First-principles data

At the r²SCAN level, RbAgCaH4 (I4mm) shows a lowest optical phonon at the zone centre (negative if imaginary) of -511.6 cm⁻¹, a mean electronic relative permittivity of 3.923, a long-wavelength refractive index (mean over directions) of 1.981 and a birefringence (extraordinary less ordinary index) of -0.154. At the PET-MAD-S 1.6 (machine-learned potential) level, SrWF6 (P312) shows a lowest optical phonon at the zone centre (negative if imaginary) of 45.51 cm⁻¹. At the PET-OMAD-S (machine-learned potential) level, monoclinic Ga1 Ge1 Si2 (Cm) (remark: doubtful: it relaxed to a cell whose proportions differ from the given one's by over 8%) shows a lowest optical phonon at the zone centre (negative if imaginary) of 83.57 cm⁻¹. At the GGA-PBEsol level, AlBAs2 (P-4m2) shows a lowest optical phonon at the zone centre (negative if imaginary) of 70.86 cm⁻¹, a mean lattice thermal conductivity at 300 K of 38.56 W/(m K), a lattice thermal conductivity across the c axis at 300 K of 46.31 W/(m K) and a mean lattice thermal conductivity at 300 K with a single isotope of each element of 39.38 W/(m K). At the GGA-PBEsol level, rhombohedral Cs2 H9 Mg3 Rb1 (R-3m) (-3% strain along [11-20], no Poisson relaxation) shows a lowest optical phonon at the zone centre (negative if imaginary) of 58.54 cm⁻¹. According to r²SCAN, InGaS2Se (Cm) (+0.75% biaxial strain in the (001) plane) has a lowest optical phonon at the zone centre (negative if imaginary) of 37.89 cm⁻¹. At the GGA-PBEsol level, monoclinic Hg1 Pb1 S2 (Cm) shows a lowest optical phonon at the zone centre (negative if imaginary) of 19.58 cm⁻¹. According to GGA-PBEsol, monoclinic Mo2 Ta1 V1 (C2/m) has a lowest optical phonon at the zone centre (negative if imaginary) of 154.9 cm⁻¹, an electron-phonon coupling constant λ of 0.336 and an electrons' mean free path at 300 K of 11.03 nm. At the r²SCAN level, Al4N3Sb (Pm) shows a lowest optical phonon at the zone centre (negative if imaginary) of 97.57 cm⁻¹. According to PET-OMAD-S (machine-learned potential), orthorhombic Hg3 Mg1 S2 Se2 (Cmm2) has a lowest optical phonon at the zone centre (negative if imaginary) of 14.47 cm⁻¹. At the HISS level, tetragonal Ba1 Ga3 Zn1 (I4mm) shows a lowest optical phonon at the zone centre (negative if imaginary) of 78.85 cm⁻¹. According to HSE, hexagonal C1 N4 Nb4 Ta1 (P-6m2) has a lowest optical phonon at the zone centre (negative if imaginary) of 100.2 cm⁻¹.